Calculated properties

Crystal, Symmetry, Theory, Result, observed
spinel CoV₂O₄, -, r2SCAN, volume 10.4 Å^3/atom, -
tetragonal RbFe₂F₇, P4/mmm, r2SCAN+U, volume 15.4 Å^3/atom, -
CuPa2O6, Cmce, r2SCAN, calculated band gap 1.59 eV, -
Ba(CN)2, R-3m, r2SCAN, volumetric mass density 2.99 g/cm3; decomposition energy ΔEd (compound minus competing phases) 314 meV/atom; cohesive energy 5.81 eV/atom, -
tetragonal BaRh₂P₂, I4/mmm, r2SCAN, volume 19.8 Å^3/atom, -
RbLiS, P4/nmm, HSE06, calculated minimum direct band gap 3.91 eV, -
tetragonal ordered CsI₀.₅Br₀.₅, P4/mmm, HSE06, calculated band gap 4.69 eV, -
CsNO2, Imm2, r2SCAN+rVV10, volumetric mass density 3.03 g/cm3; cohesive energy 3.82 eV/atom, "CsNO2 (cubic, Pm-3m): density = 3.5 g/cm³"
Y5CdAs4, I4/m, r2SCAN, compression modulus 73 GPa, -
tetragonal YbClF, P4/nmm, r2SCAN, total magnetic moment per atom 0.00 Bohr magnetons per atom, -
hexagonal TaSeS, P6₃mc, r2SCAN+rVV10, E_form -1.08 eV/atom, -
PbFCl-type calcium hydride chloride, P4/nmm, r2SCAN+rVV10, volumetric mass density 2.59 g/cm3; decomposition energy ΔEd (compound minus competing phases) -42 meV/atom; cohesive energy 3.76 eV/atom, "density = 2.45 g/cm³ (PbClF type, 298 K)"